Simulation summary

ScSCl (Pmmn); optB86b-vdW; formation energy -2.2 eV per atom
β-indium monoselenide (P63/mmc), substitutional Mg impurity at the In site; r²SCAN+rVV10, against HSE06's band edges; defect's donor level, below the conduction-band bottom 0.82 eV; defect's acceptor level, above the valence-band top 0.38 eV; defect's deepest level, from the nearer band edge 0.38 eV; peak of the defect's emission 0.65 eV; defect's classical barrier to capture 0.30 eV
Cu2CdGeTe2S2 (C2), (100) slab; r²SCAN; ionization energy 4.9 eV
Ni4Al3Si (R3), (21-31) slab, no spin; r²SCAN; surface energy 1.9 J/m²
Ba3Fe2O6 (I4/mmm), (001) slab; r²SCAN; surface energy 0.4 J/m²
Li3RhH4 (Cmcm); r²SCAN; shear modulus 26 GPa; Young's modulus 65 GPa
Y2Zr3Si4 (P21/c); r²SCAN; mean energy of a set of vacancies 2.25 eV
Ti2TaC2 (C2/c); GGA-PBEsol; density 8.19 g/cm³; energy above competing phases 57 meV/atom; states at Fermi level 0.43 per eV per atom
WMo (Cmmm), (131) slab; GGA-PBEsol; surface energy 3.5 J/m²
rutile tin dioxide (P42/mnm); r²SCANh; formation energy -1.9 eV per atom; vs experiment: formation enthalpy -577.6 kJ/mol (tetragonal, 298.15 K)
Zn2FeAl3O8 (R-3m); r²SCAN; density 4.82 g/cm³; energy above competing phases 20 meV/atom; cohesive energy 5.50 eV/atom
Bi8OsSb3S16Br4 (C2/m); r²SCAN+rVV10; shear modulus 26 GPa; Young's modulus 66 GPa
Zr3TiN4 (R-3m), (01-18) slab; r²SCAN (remark: on (01−18), O next to Zr, H to N); energy of H2O's fragments side by side in r2SCAN -1.10 eV
UVC2 (R-3m); r²SCAN; largest atomic moment 0.95 μB; magnetisation 0.00 T; size of the spin polarisation at Fermi level 0.00 %; lead of parallel spins over the best other order -13.6 meV per magnetic atom
KV3O7 (Pmmn); r²SCAN+U; magnetic moment 0.0 μB per atom
Mg3Ga3N5 (P-1); r²SCAN; formation energy -0.6 eV per atom
AgHg2GaSe4 (I-42m); the study of doping limits (r²SCAN+rVV10, against HSE06's band edges); n-type doping limit below the conduction-band bottom -0.345 eV; p-type doping limit above the valence-band top 0.36 eV
Mg5Zn2 (Ibam), H interstitial defect; r²SCAN; change of the cell's net moment with one H atom added 0.00 μB
Cu2CdGeTe4 (I-42m); HSE; calculated least direct gap 0.73 eV; calculated band gap with spin-orbit coupling 0.44 eV
Zn2HfO4 (P4122), elements: metals; HSE; energy of the cheapest swap of two unlike atoms 0.71 eV
Sr2MgAg2 (P4/mbm); r²SCAN; magnetic moment 0.0 μB per atom
tetraarsenic trisulfide (R-3m); r²SCAN+D4; shear modulus 22 GPa; Young's modulus 54 GPa
CuZn2GaTe4 (I-42m); r²SCAN; density 5.76 g/cm³; energy above competing phases 5 meV/atom; cohesive energy 2.79 eV/atom
InGaO2 (R-3m), N interstitial defect; r²SCAN; binding energy of one added N atom -3.22 eV; volume that one added N atom takes up 10.5 Å³; change of the cell's net moment with one N atom added 1 μB
BaCu9Si4 (I4/mcm), (001) slab; RPBE; adsorption energy of CO by RPBE -0.76 eV
Sc2Mo (P21/m), no spin; r²SCAN; density 4.98 g/cm³; cohesive energy 4.37 eV/atom; states at Fermi level 1.142 per eV per atom
Ti3SnO8 (Immm); HSE06 with spin-orbit coupling where it matters, over all directions; electron effective mass 0.94 electron masses
YFeAl4 (Pmma); r²SCAN; shear modulus 69 GPa; Young's modulus 165 GPa
Ca5Sb2Te2 (Cmce); r²SCAN; volume 32 Å³ per atom
RuPt7 (Fm-3m); LDA; bulk modulus 314 GPa
Pt3ZrC32S16F48 (P-1); HSE; calculated band gap 0.6 eV
Sc5Pd4Si6 (Immm); r²SCAN; elongation of the equilibrium shape 1.06; flatness of the equilibrium shape 1.079; share of the equilibrium shape on its main form of face 29 %; mean surface energy of the equilibrium shape 1.60 J/m²; formation energy of a 5 nm particle -0.782 eV per atom; sphericity of the equilibrium shape 0.95